Calculated properties

| crystal | case | method | remark | result |
|---|---|---|---|---|
| amorphous InGaZnO4 quenched at 3 K/ps | O atom (bonded to 3 In and 1 Zn; 3.36 Å from the defect) at an O vacancy holding one H (charge +1; as H on metal; the missing O was bonded to 1 In, 1 Ga and 2 Zn; nearest metals Ga at 1.9 Å, Zn at 2.1 Å, Zn at 2.5 Å, In at 2.6 Å and Ga at 3.5 Å) | r²SCAN | such values missed their lab check; a learned potential made the glass; the sign means little, as η is near 1 | ¹⁷O quadrupolar coupling constant C_Q -2.16 MHz; quadrupolar asymmetry parameter η_Q 0.93 |
| amorphous phase of In-Ga-Zn-O with 1:2:1 cation stoichiometry | O atom (bonded to 2 In and 1 Zn at 1.93 to 2.12 Å), defect-free quenched configuration #2 | r2SCAN with semicore states | such values missed their lab check; a learned potential made the glass | ¹⁷O quadrupolar coupling constant C_Q 4.24 MHz |
| indium gallium oxide (amorphous, 3 In per 1 Ga) | O atom (bonded to 2 In and 2 Ga at 1.91 to 2.27 Å), defect-free quenched configuration #1 | r²SCAN | such values missed their lab check; a learned potential made the glass | ¹⁷O quadrupolar coupling constant C_Q -2.16 MHz; quadrupolar asymmetry parameter η_Q 0.52 |
| amorphous phase of In-Ga-Zn-O with 1:1:4 cation stoichiometry | O atom (bonded to 1 In, 1 Ga and 2 Zn at 1.87 to 2.33 Å), defect-free quenched configuration #4 | r2SCAN with semicore states | such values missed their lab check; a learned potential made the glass; the sign means little, as η is near 1 | ¹⁷O quadrupolar coupling constant C_Q 2.81 MHz |
| amorphous In-Zn oxide (In:Zn = 2:1) | O atom (bonded to 2 In and 2 Zn; 3.61 Å from the defect) at interstitial H (charge +1; as a hydroxyl; nearest metals Zn at 2.7 Å, In at 2.7 Å, In at 2.9 Å, Zn at 3.0 Å and In at 3.2 Å) | r²SCAN | such values missed their lab check; a learned potential made the glass | ¹⁷O quadrupolar coupling constant C_Q -3.30 MHz; quadrupolar asymmetry parameter η_Q 0.77 |
| amorphous phase of In-Ga-Zn-O with 2:3:1 cation stoichiometry | O atom (bonded to 1 In and 2 Ga at 1.85 to 2.14 Å) (the higher in coupling of 2 such), defect-free quenched configuration #2 | LAK on r2SCAN geometries | such values missed their lab check; a learned potential made the glass | ¹⁷O quadrupolar coupling constant C_Q 5.59 MHz |
| amorphous phase of In-Ga-Zn-O with 2:1:2 cation stoichiometry | O atom (bonded to 3 In and 1 Ga at 2.14 to 2.28 Å), defect-free quenched configuration #4 | r²SCAN | such values missed their lab check; a learned potential made the glass | ¹⁷O quadrupolar coupling constant C_Q 3.03 MHz; quadrupolar asymmetry parameter η_Q 0.32 |
| indium zinc oxide (amorphous, 1 In per 3 Zn) | O atom (bonded to 1 In and 3 Zn; 2.87 Å from the defect) at an O vacancy (charge +2; the missing O was bonded to 2 In and 2 Zn; nearest metals In at 2.1 Å, Zn at 2.6 Å, Zn at 2.6 Å, In at 2.7 Å and Zn at 3.2 Å) | r²SCAN | such values missed their lab check; a learned potential made the glass; includes a lasting rearrangement of the glass; the sign means little, as η is near 1 | ¹⁷O quadrupolar coupling constant C_Q -2.08 MHz; quadrupolar asymmetry parameter η_Q 0.97 |